1. CdZn3S2Te2 (space group No. 35), uniaxial [001] strain of +1.5%: DFT (r2SCAN) longest distance from S to its first shell of neighbours 2.571 Å, mean transverse strain -0.548 %
2. InAuS3 (space group No. 9), (001) plane strained biaxially by -1.5%: DFT (PBEsol) longest distance from S to its first shell of neighbours 2.620 Å, strain normal to the (001) plane 0.587 %
3. BaPbN2C2S2Cl2 (space group No. 6), uniaxial [010] strain of -1.6%: DFT (PBEsol) longest distance from S to its first shell of neighbours 1.627 Å, mean transverse strain 0.732 %
4. Ta2MoReS8 (space group Cm), +1.2% biaxial strain in the (100) plane: r²SCAN+D3(BJ) longest distance from S to its first shell of neighbours 2.474 Å, strain normal to the (100) plane -0.519 %
5. Sn4Ge4Te9S3 (space group P1): rVV10 longest distance from S to its first shell of neighbours 2.299 Å
6. Sn2S3Se (space group No. 26), uniaxial [010] strain of +2%: PBE+D3(BJ) longest distance from S to its first shell of neighbours 2.629 Å, mean transverse strain -0.541 %
7. HfZrTi2S8 (space group No. 6), (001) plane strained biaxially by -2.4%: DFT (PBEsol) longest distance from S to its first shell of neighbours 2.861 Å, strain normal to the (001) plane 2.492 %
8. Sr2SnS4 (space group No. 40): DFT (PBEsol) longest distance from S to its first shell of neighbours 2.431 Å